Simulation summary

Hf3Os2Sn2 (space group I4/mmm) by r2SCAN meta-GGA → density ρ 13.45 g/cm^3, cohesive energy E_c 6.39 eV per atom, density of states at the Fermi energy 0.62 per eV per atom
La3Ti20N30 (space group P2/m) by r2SCAN meta-GGA → compression modulus 166 GPa
Mg12SbTe10I (space group P-42m) by r2SCAN+rVV10 → magnetization M 0.00 μB/atom
Cs6OTe (space group R-3m) by r2SCAN+rVV10 → exfoliation energy per unit area without the van der Waals term 10.9 meV/Å^2
Mg2Pt4As (space group P4/mmm) by r2SCAN meta-GGA → cell volume per atom 16.2 Å³/atom
La2NiGeO6 (space group R-3) by r2SCAN meta-GGA → formation energy per atom -2.74 eV per atom
ZnIn2SnN4 (space group Pc) by r2SCAN+rVV10 → compression modulus 149 GPa
MgPtGa (space group F-43m), (110)-oriented surface by r2SCAN meta-GGA → work function φ 3.96 eV
Cs2HgSnS4 (space group P21/c) by r2SCAN+rVV10 → density ρ 4.51 g/cm^3, cohesive energy E_c 3.16 eV per atom
PdPS (space group Pbcn) by DD-RSH-CAM with spin-orbit coupling → calculated electronic band gap 1.88 eV; vs measured: band gap = 1.4 eV (single crystal, 300 to 450 K, thermal gap, twice the activation energy, resistivity vs temperature)
Ti4Ta2Ga3C4 (space group P-6m2) by r2SCAN meta-GGA → magnetization M 0.00 μB/atom
HgGeSiO5 (space group C2/c) by r2SCAN meta-GGA → density ρ 7.07 g/cm^3, energy above the convex hull of competing phases 42 meV atom⁻¹, cohesive energy E_c 4.78 eV per atom
Tl4Cu5Sc9S18 (space group P31m), (2-1-11) surface by r2SCAN+rVV10 → specific surface energy 0.71 J/m^2
Co2Ni2N (space group Pmma) by r2SCAN meta-GGA → compression modulus 204 GPa
TiGe7Si8S32 (space group P-4) by r2SCANh → calculated electronic band gap 2.81 eV
Ni3In2Sb (space group P6/mmm) by r2SCAN meta-GGA → magnetization M 0.00 μB/atom
NiPdSi (space group P4/nmm) by r2SCAN meta-GGA → cell volume per atom 13.7 Å³/atom
Sc2B3C (space group Pmma) by r2SCAN meta-GGA → shear modulus μ 221 GPa, E 494 GPa
Mg3TeO6 (space group Ia-3) by r2SCAN meta-GGA → cell volume per atom 10.9 Å³/atom
PaGa3 (space group P63/mmc) by r2SCAN meta-GGA → density ρ 9.62 g/cm^3, energy above the convex hull of competing phases 14 meV atom⁻¹, cohesive energy E_c 4.11 eV per atom, density of states at the Fermi energy 0.90 per eV per atom
Lu2MgS4 thiospinel by r2SCAN meta-GGA → formation energy per atom -2.15 eV per atom
ordered TiOs2Sn0.5Si0.5 (space group P4/mmm), (113)-oriented surface by r2SCAN meta-GGA → specific surface energy 2.61 J/m^2
MoC (space group P213) by r2SCAN meta-GGA → shear modulus μ 144 GPa, E 368 GPa
Cu3Te2Se (space group P-3m1), (0001)-oriented surface by r2SCAN meta-GGA → specific surface energy 0.04 J/m^2
CsHfTe2 (space group R-3m) by r2SCAN+rVV10 → formation energy per atom -1.05 eV per atom
Ta2N (space group P-31m), (11-21)-oriented surface by r2SCAN meta-GGA → work function φ 4.18 eV
In6W2TeO18 (space group P321), (11-20)-oriented surface by r2SCAN meta-GGA → specific surface energy 1.25 J/m^2
Zr6Sn2C (space group P21/c) by r2SCAN meta-GGA → compression modulus 107 GPa
TbY2Ni6B6C3 (space group I4/mmm) by r2SCAN meta-GGA → formation energy per atom -0.56 eV per atom
ordered PbMg0.5Zn3.5SnO4 (space group P1) by r2SCAN+rVV10 → density ρ 6.79 g/cm^3, energy above the convex hull of competing phases 131 meV atom⁻¹, cohesive energy E_c 3.81 eV per atom, density of states at the Fermi energy 0.11 per eV per atom
Si15C12N4 (space group I-43m), neutral N-site vacancy by r2SCAN meta-GGA → change in net spin moment caused by a single vacancy 0.62 μB
Mg3Sb2As2O6F6 (space group Fmm2) by G0W0@r2SCAN (with r2SCAN's spin-orbit coupling added) → calculated minimum direct band gap (G0W0+SOC) 6.12 eV, calculated E_g,dir − E_g (G0W0+SOC) 0.00 eV